4-atom Ru nanocluster on the CH3-capped Si(111) surface, one CH3 per top Si atom, most stable isomer not lying flat on the surface by r²SCAN+rVV10 -> shortest Ru-Ru distance within the cluster 2.21 Å, shortest distance to a surface H atom 2.10 Å, net Bader charge on the cluster 0.05 e, net Hirshfeld spin moment on the cluster 0.1 μB, adhesion energy against the free cluster frozen in this shape (positive if bound) 1.15 eV
Al2O3/4H-SiC(0001), Si atom (bonded to 4 C at 1.86 to 1.95 Å; 1.5 Å into the 4H-SiC from the interface at the C face (000-1) of 4H-SiC) in a stack by PBEsol ΔSCF on HSE06 geometries (remark: atoms' shifts narrowly missed their lab check; one small model of the interface; the frozen core made Si's shifts 12% too large in test molecules) -> core-level Si 2p binding-energy shift (relative to the mean line inside the 4H-SiC) -0.10 eV, initial-state part of the Si 2p shift (relative to the mean line inside the 4H-SiC) -0.15 eV, final-state (screening) part of the Si 2p shift (relative to the mean line inside the 4H-SiC) 0.05 eV
RuAl (Pm-3m), P trapped at a vacancy of Al by r2SCAN meta-GGA (remark: not checked against measurements; the lone vacancy reconstructs, with one Ru atom moved from its own site to a site of Al) -> log10 of the vacancies per host atom needed to trap half of the P (100 °C) -92.2, log10 of the vacancies per host atom needed to trap half of the P (400 °C) -51.0, log10 of the vacancies per host atom needed to trap half of the P (800 °C) -31.9
nickel, Sc(Ni) by RPBE (remark: this method missed its lab check) -> isotropic principal value of the elastic dipole (positive if it expands the crystal) 8.8 eV
gaseous [B(CF3)3]2 by PBE0-D3(BJ) (remark: a species has a lower, rearranged form) -> dipole moment 3.24 D, HOMO energy -10.48 eV, calculated HOMO-LUMO gap 5.82 eV, zero-point energy 250.3 kJ/mol, standard entropy at 298 K 743 J/(mol K), harmonic wavenumber of the strongest infrared band 1165 cm-1
iridium (Fm-3m, No. 225), Pd_Ir at the (111) intrinsic stacking fault by r2SCAN meta-GGA (remark: not checked against measurements) -> segregation energy (on the site nearest the fault plane, negative if bound) -0.143 eV
cobalt monoaluminide (Pm-3m, No. 221), antiphase boundary with (112) as its boundary plane, fault vector 1/2[11-1], slid laterally off the ideal configuration by r2SCAN meta-GGA (remark: this method missed its lab check) -> fault energy 1530 mJ/m²
SH elimination from gaseous SiCl(SH)⁺ yielding SiCl⁺ by ωB97M-V//ωB97X-D3(BJ) (remark: not checked against measurements) -> dissociation energy at 0 K 1.73 eV
displacement of 2 H2O from [Cu(H2O)6]²⁺(aq) by C2H2N3⁻(aq) to form [Cu(C2H2N3)(H2O)4]⁺(aq), ligand, in any protonation state: 1,2,3-triazole by ωB97M-V/C-PCM//B3LYP-D4 with no outer waters (remark: the same calculation in ωB97M-V/SMD missed its lab check) -> log10 of the binding constant at 25 °C 15.4
Al7BN8 (Cm, No. 8), Ta(Al), atomically ordered alloy, substitution at the 4b Wyckoff site, 4 neighbouring N atoms, average site–N distance 1.90 Å by HSE06 hybrid DFT (remark: a further charge may be stable) -> highest stable charge 2 e
O in place of one Co atom in the top plane of the Co/Si-terminated CoSi2(110) surface, O relaxes off the site by rev-vdW-DF2 -> height of O above the clean surface's top atoms 0.89 Å, displacement of O from the lattice site 1.57 Å, distance from O to the nearest Si 1.72 Å, Bader charge of O -1.56 e, largest displacement of a host atom 0.47 Å
amorphous InGaZnO4 generated with a cooling rate of 3 K/ps, O atom (bonded to 1 In and 2 Ga; 3.26 Å from the defect) at an O vacancy (charge +2; the missing O was bonded to 1 In, 1 Ga and 2 Zn; nearest metals Zn at 2.1 Å, In at 2.2 Å, Zn at 2.3 Å, Ga at 2.6 Å and Ga at 3.6 Å) by LAK on r²SCAN geometries (remark: such values missed their lab check; a learned potential made the glass; includes a lasting rearrangement of the glass) -> quadrupole coupling C_Q of ¹⁷O 6.15 MHz